{"compound": "Cu₆PdRh", "space_group": "P4/mmm", "method": "r2SCAN", "electric field gradient (EFG) V_zz at rhodium nuclei [×10²¹ V/m²]": -1.91, "(V_xx − V_yy)/V_zz at the Rh site": 0.00, "electric field gradient (EFG) V_zz at palladium nuclei [×10²¹ V/m²]": 0.37, "(V_xx − V_yy)/V_zz at the Pd site": 0.00, "magnitude of C_Q(Pd) [MHz]": 5.86, "position of the highest-frequency peak in the palladium NQR spectrum [MHz]": 1.76}
{"compound": "Ag₅RbCl₈", "space_group": "P1̄", "method": "r2SCAN+rVV10", "electric field gradient (EFG) V_zz at rubidium nuclei [×10²¹ V/m²]": 3.55, "(V_xx − V_yy)/V_zz at the Rb site": 0.84, "magnitude of C_Q(Rb) [MHz]": 11.5, "position of the highest-frequency peak in the rubidium NQR spectrum [MHz]": 6.37}
{"compound": "Sr2Ag3Zn", "space_group": "Fmmm", "method": "r2SCAN", "electric field gradient (EFG) V_zz at zinc nuclei [×10²¹ V/m²]": 6.16, "(V_xx − V_yy)/V_zz at the Zn site": 0.04, "magnitude of C_Q(Zn) [MHz]": 18.2, "position of the highest-frequency peak in the zinc NQR spectrum [MHz]": 5.45}
{"compound": "Ga₄GeSe₇", "space_group": "Pc", "method": "r2SCAN+rVV10", "electric field gradient (EFG) V_zz at germanium nuclei [×10²¹ V/m²]": -7.53, "(V_xx − V_yy)/V_zz at the Ge site": 0.70, "magnitude of C_Q(Ge) [MHz]": 35.7, "position of the highest-frequency peak in the germanium NQR spectrum [MHz]": 5.71}
{"compound": "MgNiAu6", "space_group": "P4/mmm", "method": "r2SCAN", "electric field gradient (EFG) V_zz at magnesium nuclei [×10²¹ V/m²]": -0.13, "(V_xx − V_yy)/V_zz at the Mg site": 0.00, "magnitude of C_Q(Mg) [MHz]": 0.624, "position of the highest-frequency peak in the magnesium NQR spectrum [MHz]": 0.187, "electric field gradient (EFG) V_zz at nickel nuclei [×10²¹ V/m²]": -0.65, "(V_xx − V_yy)/V_zz at the Ni site": 0.00}
{"compound": "Ti3Co2Ni", "space_group": "P-3m1", "method": "r2SCAN", "electric field gradient (EFG) V_zz at nickel nuclei [×10²¹ V/m²]": 0.06, "(V_xx − V_yy)/V_zz at the Ni site": 0.00, "magnitude of C_Q(Ni) [MHz]": 0.239, "position of the highest-frequency peak in the nickel NQR spectrum [MHz]": 0.119}
{"compound": "C₁₄H₁₄CdCl₂N₂O", "space_group": "P1̄", "method": "r2SCAN+rVV10", "electric field gradient (EFG) V_zz at cadmium nuclei [×10²¹ V/m²]": 12.3, "(V_xx − V_yy)/V_zz at the Cd site": 0.90, "electric field gradient (EFG) V_zz at oxygen nuclei [×10²¹ V/m²]": 16.4, "(V_xx − V_yy)/V_zz at the O site": 0.64, "magnitude of C_Q(O) [MHz]": 10.1, "position of the highest-frequency peak in the oxygen NQR spectrum [MHz]": 2.84}
{"compound": "Bi₂ZnMgNa₂", "space_group": "Ibam", "method": "r2SCAN+rVV10", "electric field gradient (EFG) V_zz at bismuth nuclei [×10²¹ V/m²]": -17.9, "(V_xx − V_yy)/V_zz at the Bi site": 0.68, "magnitude of C_Q(Bi) [MHz]": 183, "position of the highest-frequency peak in the bismuth NQR spectrum [MHz]": 29.4}
{"compound": "Ba2Sr3As4", "space_group": "P21/c", "method": "r2SCAN+rVV10", "electric field gradient (EFG) V_zz at barium nuclei [×10²¹ V/m²]": -10.3, "(V_xx − V_yy)/V_zz at the Ba site": 0.51, "magnitude of C_Q(Ba) [MHz]": 59.0, "position of the highest-frequency peak in the barium NQR spectrum [MHz]": 30.7}
{"compound": "TcAgCsCl₆", "space_group": "P3̄1c", "method": "r2SCAN+rVV10", "electric field gradient (EFG) V_zz at cesium nuclei [×10²¹ V/m²]": -5.95, "(V_xx − V_yy)/V_zz at the Cs site": 0.00, "magnitude of C_Q(Cs) [MHz]": 0.494, "position of the highest-frequency peak in the cesium NQR spectrum [MHz]": 0.106, "electric field gradient (EFG) V_zz at silver nuclei [×10²¹ V/m²]": 2.62, "(V_xx − V_yy)/V_zz at the Ag site": 0.00}
{"compound": "C10H14B2Cl4N2O4Pt", "space_group": "P-1", "method": "r2SCAN+rVV10", "electric field gradient (EFG) V_zz at nitrogen nuclei [×10²¹ V/m²]": 1.49, "(V_xx − V_yy)/V_zz at the N site": 0.30, "magnitude of C_Q(N) [MHz]": 0.735, "position of the highest-frequency peak in the nitrogen NQR spectrum [MHz]": 0.607, "electric field gradient (EFG) V_zz at boron nuclei [×10²¹ V/m²]": 2.96, "(V_xx − V_yy)/V_zz at the B site": 0.28}
{"compound": "AuPbNaS₂", "space_group": "P2/c", "method": "r2SCAN+rVV10", "electric field gradient (EFG) V_zz at sodium nuclei [×10²¹ V/m²]": -0.33, "(V_xx − V_yy)/V_zz at the Na site": 0.82, "magnitude of C_Q(Na) [MHz]": 0.835, "position of the highest-frequency peak in the sodium NQR spectrum [MHz]": 0.462, "electric field gradient (EFG) V_zz at lead nuclei [×10²¹ V/m²]": -10.0, "(V_xx − V_yy)/V_zz at the Pb site": 0.92}
{"compound": "CoNaIO₆", "space_group": "P312", "method": "r2SCAN", "electric field gradient (EFG) V_zz at sodium nuclei [×10²¹ V/m²]": -0.63, "(V_xx − V_yy)/V_zz at the Na site": 0.43, "magnitude of C_Q(Na) [MHz]": 1.59, "position of the highest-frequency peak in the sodium NQR spectrum [MHz]": 0.820, "electric field gradient (EFG) V_zz at cobalt nuclei [×10²¹ V/m²]": -14.9, "(V_xx − V_yy)/V_zz at the Co site": 0.08}
{"compound": "TlNaTeBr₆", "space_group": "P3̄1c", "method": "r2SCAN+rVV10", "electric field gradient (EFG) V_zz at sodium nuclei [×10²¹ V/m²]": 0.166, "(V_xx − V_yy)/V_zz at the Na site": 0.00, "magnitude of C_Q(Na) [MHz]": 0.417, "position of the highest-frequency peak in the sodium NQR spectrum [MHz]": 0.209, "electric field gradient (EFG) V_zz at thallium nuclei [×10²¹ V/m²]": 0.10, "(V_xx − V_yy)/V_zz at the Tl site": 0.00}
{"compound": "ZnPtLaGe₂", "space_group": "P4/nmm", "method": "r2SCAN", "electric field gradient (EFG) V_zz at lanthanum nuclei [×10²¹ V/m²]": 7.56, "(V_xx − V_yy)/V_zz at the La site": 0.00, "magnitude of C_Q(La) [MHz]": 37.6, "position of the highest-frequency peak in the lanthanum NQR spectrum [MHz]": 8.07, "electric field gradient (EFG) V_zz at zinc nuclei [×10²¹ V/m²]": -3.51, "(V_xx − V_yy)/V_zz at the Zn site": 0.00}
{"compound": "GaGeSb", "space_group": "R-3m", "method": "r2SCAN+rVV10", "electric field gradient (EFG) V_zz at gallium nuclei [×10²¹ V/m²]": -5.00, "(V_xx − V_yy)/V_zz at the Ga site": 0.00, "magnitude of C_Q(Ga) [MHz]": 20.7, "position of the highest-frequency peak in the gallium NQR spectrum [MHz]": 10.3, "electric field gradient (EFG) V_zz at germanium nuclei [×10²¹ V/m²]": 0.39, "(V_xx − V_yy)/V_zz at the Ge site": 0.00}
{"compound": "Cr₆CN₃", "space_group": "P1", "method": "r2SCAN", "electric field gradient (EFG) V_zz at carbon nuclei [×10²¹ V/m²]": 0.79, "(V_xx − V_yy)/V_zz at the C site": 0.11}
{"compound": "CsAt₂F", "space_group": "P4/mmm", "method": "r2SCAN+rVV10", "electric field gradient (EFG) V_zz at cesium nuclei [×10²¹ V/m²]": 4.73, "(V_xx − V_yy)/V_zz at the Cs site": 0.00, "magnitude of C_Q(Cs) [MHz]": 0.392, "position of the highest-frequency peak in the cesium NQR spectrum [MHz]": 0.084, "electric field gradient (EFG) V_zz at astatine nuclei [×10²¹ V/m²]": 277, "(V_xx − V_yy)/V_zz at the At site": 0.00}
{"compound": "ZnEuGe", "space_group": "P6₃/mmc", "method": "r2SCAN", "electric field gradient (EFG) V_zz at europium nuclei [×10²¹ V/m²]": -0.38, "(V_xx − V_yy)/V_zz at the Eu site": 0.00, "magnitude of C_Q(Eu) [MHz]": 8.25, "position of the highest-frequency peak in the europium NQR spectrum [MHz]": 2.48, "electric field gradient (EFG) V_zz at zinc nuclei [×10²¹ V/m²]": 8.36, "(V_xx − V_yy)/V_zz at the Zn site": 0.00}
{"compound": "MnNaBr₂Cl", "space_group": "Cmcm", "method": "r2SCAN+U+rVV10", "electric field gradient (EFG) V_zz at chlorine nuclei [×10²¹ V/m²]": 7.15, "(V_xx − V_yy)/V_zz at the Cl site": 0.73, "magnitude of C_Q(Cl) [MHz]": 14.1, "position of the highest-frequency peak in the chlorine NQR spectrum [MHz]": 7.67}
{"compound": "Au₂PdSb₄", "space_group": "C2/m", "method": "r2SCAN", "electric field gradient (EFG) V_zz at palladium nuclei [×10²¹ V/m²]": 2.34, "(V_xx − V_yy)/V_zz at the Pd site": 0.84, "magnitude of C_Q(Pd) [MHz]": 37.4, "position of the highest-frequency peak in the palladium NQR spectrum [MHz]": 10.2}
{"compound": "CoTiB", "space_group": "Pnma", "method": "r2SCAN", "electric field gradient (EFG) V_zz at titanium nuclei [×10²¹ V/m²]": -1.05, "(V_xx − V_yy)/V_zz at the Ti site": 0.47, "magnitude of C_Q(Ti) [MHz]": 6.26, "position of the highest-frequency peak in the titanium NQR spectrum [MHz]": 1.31, "electric field gradient (EFG) V_zz at cobalt nuclei [×10²¹ V/m²]": 2.77, "(V_xx − V_yy)/V_zz at the Co site": 0.84}
{"compound": "Y₄Ge₃Si", "space_group": "Pmm2", "method": "r2SCAN", "electric field gradient (EFG) V_zz at silicon nuclei [×10²¹ V/m²]": -3.46, "(V_xx − V_yy)/V_zz at the Si site": 0.42}
{"compound": "ZnCu₅", "space_group": "C2/m", "method": "r2SCAN", "electric field gradient (EFG) V_zz at zinc nuclei [×10²¹ V/m²]": -0.21, "(V_xx − V_yy)/V_zz at the Zn site": 0.44, "magnitude of C_Q(Zn) [MHz]": 0.605, "position of the highest-frequency peak in the zinc NQR spectrum [MHz]": 0.175}
{"compound": "Sr2AlSnS5", "space_group": "Cmc21", "method": "r2SCAN", "electric field gradient (EFG) V_zz at aluminum nuclei [×10²¹ V/m²]": -1.16, "(V_xx − V_yy)/V_zz at the Al site": 0.73, "magnitude of C_Q(Al) [MHz]": 4.13, "position of the highest-frequency peak in the aluminum NQR spectrum [MHz]": 1.14, "electric field gradient (EFG) V_zz at tin nuclei [×10²¹ V/m²]": -5.72, "(V_xx − V_yy)/V_zz at the Sn site": 0.35}
{"compound": "Nd₂GeO₅", "space_group": "P2₁/c", "method": "r2SCAN", "electric field gradient (EFG) V_zz at germanium nuclei [×10²¹ V/m²]": 8.11, "(V_xx − V_yy)/V_zz at the Ge site": 0.73, "magnitude of C_Q(Ge) [MHz]": 38.4, "position of the highest-frequency peak in the germanium NQR spectrum [MHz]": 6.12}
{"compound": "AgSbSO2F6", "space_group": "P21/c", "method": "r2SCAN", "electric field gradient (EFG) V_zz at sulfur nuclei [×10²¹ V/m²]": -16.6, "(V_xx − V_yy)/V_zz at the S site": 0.65, "magnitude of C_Q(S) [MHz]": 27.9, "position of the highest-frequency peak in the sulfur NQR spectrum [MHz]": 14.9}
{"compound": "Sn₂InY₂", "space_group": "P4/mbm", "method": "r2SCAN", "electric field gradient (EFG) V_zz at yttrium nuclei [×10²¹ V/m²]": 5.32, "(V_xx − V_yy)/V_zz at the Y site": 0.25, "electric field gradient (EFG) V_zz at indium nuclei [×10²¹ V/m²]": -5.88, "(V_xx − V_yy)/V_zz at the In site": 0.00, "magnitude of C_Q(In) [MHz]": 110, "position of the highest-frequency peak in the indium NQR spectrum [MHz]": 18.3}
{"compound": "In₃AgPt₂Y₂La", "space_group": "Amm2", "method": "r2SCAN", "electric field gradient (EFG) V_zz at lanthanum nuclei [×10²¹ V/m²]": 5.74, "(V_xx − V_yy)/V_zz at the La site": 0.55, "magnitude of C_Q(La) [MHz]": 28.6, "position of the highest-frequency peak in the lanthanum NQR spectrum [MHz]": 5.94, "electric field gradient (EFG) V_zz at yttrium nuclei [×10²¹ V/m²]": 4.83, "(V_xx − V_yy)/V_zz at the Y site": 0.22}
{"compound": "UAs₂S₆", "space_group": "P4₂/m", "method": "r2SCAN+rVV10", "electric field gradient (EFG) V_zz at uranium nuclei [×10²¹ V/m²]": 21.9, "(V_xx − V_yy)/V_zz at the U site": 0.00, "electric field gradient (EFG) V_zz at arsenic nuclei [×10²¹ V/m²]": -13.5, "(V_xx − V_yy)/V_zz at the As site": 0.00, "magnitude of C_Q(As) [MHz]": 102, "position of the highest-frequency peak in the arsenic NQR spectrum [MHz]": 50.8}
{"compound": "SnZnSc", "space_group": "P6₃/mmc", "method": "r2SCAN", "electric field gradient (EFG) V_zz at scandium nuclei [×10²¹ V/m²]": -2.53, "(V_xx − V_yy)/V_zz at the Sc site": 0.00, "magnitude of C_Q(Sc) [MHz]": 13.5, "position of the highest-frequency peak in the scandium NQR spectrum [MHz]": 2.89, "electric field gradient (EFG) V_zz at zinc nuclei [×10²¹ V/m²]": 2.85, "(V_xx − V_yy)/V_zz at the Zn site": 0.00}
{"compound": "NaTlSe", "space_group": "Pnma", "method": "r2SCAN+rVV10", "electric field gradient (EFG) V_zz at selenium nuclei [×10²¹ V/m²]": -9.70, "(V_xx − V_yy)/V_zz at the Se site": 0.86}